formula; symmetry; system; functional; remark; result
Mo (molybdenum); Im-3m, cubic; calcium on the molybdenum sublattice at the γus configuration for (110) slip by 1/2[1-11]; DFT-r2SCAN; not checked against measurements; "segregation energy at the site closest to the fault plane (negative = bound) -0.768 eV; Δγ per 1% of sites (dilute random solution estimate) -30.5 mJ/m²"
wurtzite gallium nitride; -; interstitial fluorine, charge 0, spin 1/2, about Cs symmetry, nucleus: F with 1 Ga at 1.87 Å and 1 N at 2.14 Å, part of the defect, 2.14 Å from the atom with the most spin; PBEsol on HSE06 geometries; this charge is never the stable one; net spin within the atom's Voronoi cell 0.090 electrons
the aqueous cleavage of the Si-O bond of Si(OH)2-O in the ring Si(OH)2O(SiH2O) (a cluster model of strained SiO2) by HF with H3O⁺; -; 3 further explicit waters, etchant at 1 mol/L, its parts already together, associative path; ωB97M-V/C-PCM//B3LYP-D4; "this method missed its lab check; the change with temperature is unreliable"; lg(k/s⁻¹) per bond from Eyring theory at 80 °C and c(preassociated etchant) = 1 mol/L 5.6
bare rutile SnO2(110); -; ordered monolayer of the thiol C12H26S (R-SH → RS* + H*, R = dodecyl, H* on a surface anion); rev-vdW-DF2; "not checked against measurements; sensitive to the slab's thickness; a small difference, which magnifies errors; at one density or more, the slab's gap closes, so charge may pass between its sides"; reaction energy per additional molecule as coverage goes from 3.11 to 4.66 nm⁻² (negative if favourable) -1.0 eV
clean cobalt (0001) surface; -; "reaction [C2H5O]* + HfCl4 → Cl* + [C2H5O]HfCl3 at a full inhibitor layer of ethanol (bound by EtOH → C2H5O* + ½ H2; 5.4 per nm²), 1.47 nm² cell, gas at 10 Pa"; transition-state theory on optB88-vdW//r2SCAN+rVV10; "not checked against measurements; a lower path may exist; from a constrained structure, not a true saddle; the top may be a constrained point on the way into the layer; with estimated vibrations"; "log10 of the net rate per site in s⁻¹ at 150 °C, ignoring competing reactions -5.0; log10 of the net rate per site in s⁻¹ at 250 °C, ignoring competing reactions -4.0; log10 of the net rate per site in s⁻¹ at 350 °C, ignoring competing reactions -3.2"
Al3 Os2; I4/mmm, tetragonal; osmium atoms randomly occupying aluminum lattice sites, 6.0 per 100 lattice sites, or 10% of the Al sites, begun with parallel moments; r2SCAN on PBEsol geometries; "some moments ended antiparallel, which may not be the lowest order; this functional tends to overestimate metals' moments"; "magnetic moment magnitude averaged over atoms 0.04 Bohr magnetons; maximum magnitude of the on-site magnetic moment 1.43 Bohr magnetons"
perovskite SrTiO3 with 1 Sc for Ti and 1 Ta for Ti in 4 formula units; -; lowest arrangement found, stress-free, space group P1, pseudocubic axes a ≤ b ≤ c; DFT-PBEsol; the same calculation in PBEsol on the r2SCAN+rVV10 structure missed its lab check; "optical dielectric constant ε_opt (E ∥ a) 5.29; bb component of the electronic dielectric tensor 5.30; optical permittivity ε∞ along c 5.39"
bare anatase TiO2(101) slab; -; etch step SOCl2(g) → Cl (on 1 Ti) + SOCl (on 1 O and 1 Ti) (SOCl2 breaking its S-Cl bond), 1.16 nm² cell; r2SCAN+rVV10; -; outward supercell dipole with surface-bound products minus that of the starting surface -0.29 e Å
tetragonal P42/nmc Hf0.5Zr0.5O2 with Ti substituting 12.5% of the cations; -; clamped to the polar phase's (111) plane at 0% biaxial strain, in its own lowest orientation, one quasi-random Hf14Zr14Ti4O64 cell; DFT-PBEsol; "the same calculation in r2SCAN+rVV10 missed its lab check; the tetragonal cell is distorted, and is tetragonal only on average"; "direction-averaged clamped-strain static permittivity 69.8; strain-clamped static relative permittivity normal to the film, c axis at about 55° to the normal 97.9; lowest eigenvalue of the clamped static dielectric tensor 20.7; intermediate principal value of the clamped static dielectric tensor 47.5; highest principal component of the static clamped-strain permittivity 141.3"
amorphous In-Ga-Zn oxide (In:Ga:Zn = 1:1:2); -; "O atom (bonded to 2 In, 1 Ga and 1 Zn; 2.93 Å from the defect) at an O vacancy holding one H (charge -1; as H on metal; the missing O was bonded to 1 In, 1 Ga and 2 Zn; nearest metals Zn at 2.1 Å, In at 2.3 Å, Zn at 2.3 Å, Ga at 2.5 Å and Ga at 3.4 Å)"; DFT-r2SCAN; "not checked against measurements; a learned potential made the glass; metals trap two of the electrons, and in HSE06 such forms are almost never as stable as charge +1; includes a lasting rearrangement of the glass; without the cell's charged background, about 0.2 eV higher per unit of positive charge; with the core hole its sign may differ"; "initial-state O 1s core-level binding energy shift relative to the O average in the defect-free film 0.33 eV; initial-state contribution to the O 1s binding energy shift, referenced to the same atom with no defect present 0.04 eV"
thermal ALD of Al3Ti on Al-terminated Al3Ti(110) from TiCpCl3, then Al(CH3)3, then H2; -; doses: 10 Pa for 2 s then 100 Pa for 10 s then 100 Pa for 10 s, with 5 s purges; a mean-field microkinetic model on rev-vdW-DF2 (worse than guessing on published processes); "this model missed its lab check; the model has no sink for the precursor's carbon, so any that stays limits growth; the cycles deposit an excess of the co-reactant's metal, with solid C favoured; the co-reactant alone keeps depositing its own metal"; "net growth per cycle (GPC) of Al at 400 °C 3.1 atoms/nm²; net growth per cycle (GPC) of Ti at 400 °C 0.00 atoms/nm²"
HfO2(-111) (monoclinic, hydroxylated, 2.3 terminal OH nm⁻² + 2.3 bridging OH nm⁻²); -; "C atom (in C12H30HfN3; bonded to 3 H and C; one of 6 alike) of the adsorbed product of the step O-H* + Hf(NEt2)4 → O-Hf(NEt2)3* + HNEt2, coverage 0.76 per nm²"; HSE06 ΔSCF on r2SCAN+rVV10 geometries; "its lab check passed, but had no case like this; the product may have lower forms"; EB(C 1s) (adsorbate-free surface E_vac = 0, calibrated to one experimental line) 289.68 eV
bare RuAl(110); -; "C atom (bonded to 2 H, N and C; C-N 1.46 Å, C-C 1.52 Å) of intact adsorbed SiH3(NEt2), coverage 1.00 per nm²"; RPBE ΔSCF on r2SCAN+rVV10 geometries; "not checked against measurements; at best metastable, as a reacted form is lower"; core-level C 1s binding-energy shift (relative to C bonded to 2 H, N and C in gaseous SiH3(NEt2), after adding the adsorbate-free surface's work function) -1.12 eV
diffusion of the Al vacancy along the coincidence interface of RuAl(110) with Ta-terminated WC-type TaN(0001); -; matched at 6:10 surface cells, rotated by 24.7°, TaN strained by 1.6% and -0.5%; DFT-r2SCAN; "this method missed its lab check; an idealized interface"; "barrier height for diffusive migration along [001] 3.02 eV; barrier height for diffusive migration along [1-10] 3.02 eV"
clean tungsten (110) surface; -; "reaction Si2Cl6 → Si2Cl5* + Cl* at a full inhibitor layer of butanethiol (bound by BuSH → C4H9* + S* + ½ H2; 2.7 per nm²), 1.48 nm² cell"; optB88-vdW//r2SCAN+rVV10; not checked against measurements; reaction energy from the separated reactants to the adsorbed products -0.56 eV
WSi2 (tungsten disilicide); I4/mmm, tetragonal; freestanding 0.45 nm (110) film, 2 atomic layers, 300 K, current along [1-1-1]; PBEsol + non-self-consistent spin-orbit coupling on rescaled r2SCAN geometries; not checked against measurements; "G_ball/W (ΔEF = -0.2 eV) 4.22 G₀/nm; G_ball/W (ΔEF = -0.1 eV) 4.35 G₀/nm; G_ball/W (ΔEF = +0.1 eV) 4.88 G₀/nm; G_ball/W (ΔEF = +0.2 eV) 4.85 G₀/nm"
amorphous In-Zn oxide (In:Zn = 1:3); -; "O atom (bonded to 4 Zn; 2.98 Å from the defect) at an O vacancy (charge +2; the missing O was bonded to 1 In and 4 Zn; nearest metals Zn at 2.0 Å, Zn at 2.0 Å, In at 2.3 Å, Zn at 2.8 Å and Zn at 2.9 Å)"; DFT-r2SCAN; "such values missed their lab check; a learned potential made the glass"; "NQCC C_Q for ¹⁷O -2.57 MHz; quadrupole asymmetry parameter η 0.78"
Si4O5N2 on Si(001); -; "Si atom (bonded to 1 F at 1.58 Å, 1 O at 1.61 Å and 2 N at 1.72 to 1.76 Å; bonded to the added F; 1.8 Å into the amorphous Si4O5N2 from the interface) at a Si dangling bond (backed by two N and one O) with added F (charge 0; 2.4 Å into the amorphous Si4O5N2 from the interface) in a stack"; r2SCAN ΔSCF on HSE06 geometries; "atoms' shifts narrowly missed their lab check; one small model of the interface; the frozen core made Si's shifts 12% too large in test molecules; includes this model's interface dipole"; Si 2p binding energy shift with respect to the average in the interior of defect-free silicon 3.66 eV
α-quartz SiO2(0001) with a geminal silanol density of 9.7 × 10^14 OH/cm²; -; etch step (*O)2Si(OH)2 + HF(g) + H2O(g) → (*O)SiF(OH)2 + *OH + H2O(g) (HF breaking the Si-O back bond, with H2O as the proton's relay), 1.44 nm² cell; transition-state theory on ωB97M-V//r2SCAN+rVV10 with a CCSD(T) cluster correction; "r2SCAN+rVV10 missed its lab check on barriers; the products lie above the transition state"; "log10 of the first-order rate constant in s⁻¹ for reaction of the adsorbed reactant at 25 °C -15.0; log10 of the first-order rate constant in s⁻¹ for reaction of the adsorbed reactant at 250 °C -3.8; log10 of the first-order rate constant in s⁻¹ for reaction of the adsorbed reactant at 600 °C 2.2"
bare Ru(0001); -; "bis(ethylcyclopentadienyl)ruthenium adsorbed on a full inhibitor layer of 1,3-dimethylimidazol-2-ylidene (bound by IMe → C5H7N2* + ½ H2; 3.8 per nm²), less one molecule per cell,, 1.57 nm² cell"; transition-state theory on r2SCAN+rVV10; "not checked against measurements; with estimated vibrations"; "Ea(molecular desorption, 250 °C) in the Arrhenius rate law 0.91 eV; log10 of the attempt frequency for molecular desorption in s⁻¹ at 250 °C 18.2; log10 of the molecular desorption rate constant in s⁻¹ at 150 °C 7.4; log10 of the molecular desorption rate constant in s⁻¹ at 250 °C 9.5; log10 of the molecular desorption rate constant in s⁻¹ at 350 °C 10.9"
gas-phase reaction SiF3(OiPr) → SiF3(OH) + propene; -; -; transition-state theory on PBE0-D3(BJ); not checked against measurements; "log10 of the HPL rate constant k∞ in s⁻¹ at 200 °C -10.8; log10 of the HPL rate constant k∞ in s⁻¹ at 300 °C -6.5; log10 of the HPL rate constant k∞ in s⁻¹ at 400 °C -3.5"
Al; Fm-3m; Cu-N pair (Cu on Al's site and interstitial N), 108-site supercell, 2.00 Å apart, sharing no host neighbours, N beside 3 Al; DFT-r2SCAN; -; "change in total relaxation volume on association of the two defects 1.2 Å³; maximum host-atom displacement 0.10 Å; Cu Bader charge -0.87 e; d_min(Cu-Al) 2.56 Å; Cu off-site displacement 0.31 Å; N Bader charge -2.20 e"
InGaZnO4 quenched into the amorphous state at 270 K ps⁻¹; -; O atom (neighbours Ga at 1.83 Å (which has 4 O), Zn at 1.93 Å (4 O), In at 2.10 Å (5 O)), defect-free, quenched sample 1, 1 eV broadening, energy scale calibrated to ZnO's measured peak; r2SCAN with a full core hole; "such values missed their lab check; a learned potential made the glass"; "O K-edge XANES onset energy at σ = 0.25 Mb 531.95 eV; O K-edge XAS centroid (528–548 eV) 538.39 eV; position of the 1st of 2 absorption peaks at the O K edge 534.8 eV; O K-edge NEXAFS peak energy (2nd peak out of 2) 538.3 eV"
CaF2 (111) surface; -; reaction Ca(CH3)* + F* + Al(CH3)3(g) → Ca(CH3)2* + AlF(CH3)2(g) at a top Ca atom (originally bonded to 7 F), 1.52 nm² cell; RPBE//r2SCAN+rVV10; not checked against measurements; ligand-uptake reaction energy 1.19 eV